Simulation summary

* GaAs (gallium arsenide) in F-43m, O on As's site at the As core of the perfect 60° dislocation, Burgers vector 1/2⟨110⟩, line along ⟨110⟩, glide plane (111), core structure: glide set, with a 5/7 ring and a single period, one defect per 16.0 Å of line: DFT (r2SCAN) distance from O to its nearest atom (at the core, charge +1) 1.93 Å, Löwdin charge of O (at the core, charge +1) -0.68 e, distance of its best site from the core's centre (charge +1) 2.2 Å, excess Voronoi volume of its best site in the clean core (charge +1) -3.2 %